DFT results

We ran diffusion Monte Carlo on cohesion (with LDA's fixed nodes) on IBr [Cmcm] and found that its DMC cohesive energy is 1.35 eV per atom.

We ran HSE06 hybrid DFT on InGa₄As₄P [I-4] and found that its calculated VBM–CBM gap is 1.36 eV.

We ran HSE06 hybrid DFT on Li₂BaW₂O₈ [P321] and found that its calculated lowest direct bandgap is 6.79 eV.

When Li3RhO3 [P1] is calculated with the RPA on the volume (on PBEsol's orbitals), the equilibrium volume V_0 within the random phase approximation (RPA) is 8.89 Å^3/atom.

We ran r2SCAN meta-GGA on BaPd2As2 [I4/mmm] and found that its bulk modulus B_0 is 82 GPa.

When ZnSO4 [Pc] is calculated with GGA-PBE, the calculated lowest direct bandgap is 4.60 eV.

We ran HSE06 hybrid DFT on CdGaAlTe₄ [I-4] and found that its calculated lowest direct bandgap is 2.39 eV.

When Li2GaAlTe4 [I-4] is calculated with r2SCAN+rVV10, the magnetic moment per atom is 0.00 Bohr magnetons per atom.

We ran GGA-PBE on NdOs₂Si₂ [I4/mmm] and found that its average volume per atom is 17.5 Å^3/atom.

We ran r2SCAN+U on Ca₂CoAlO₅ [C2] and found that its magnetic moment per atom is 0.00 Bohr magnetons per atom.

We ran GGA-PBE on Ag₃TaSe₄ [I-42m] and found that its average volume per atom is 27.4 Å^3/atom.

We ran r2SCAN meta-GGA on BaInSn [P63/mmc] and found that its average volume per atom is 35.0 Å^3/atom.

We ran r2SCAN+rVV10 on BaHfCl₆ [F-43m] and found that its average volume per atom is 29.0 Å^3/atom.

We ran r2SCAN meta-GGA on Zr₃Ir₂Al [Fd-3m] and found that its magnetic moment per atom is 0.00 Bohr magnetons per atom.

When SrPd₂AuSb [P4/nmm] is calculated with r2SCAN meta-GGA, the shear modulus G is 26 GPa and the elastic modulus (E) is 71 GPa.

When Ca₄FeO₅ [C2/m] is calculated with r2SCAN+U, the average volume per atom is 13.0 Å^3/atom.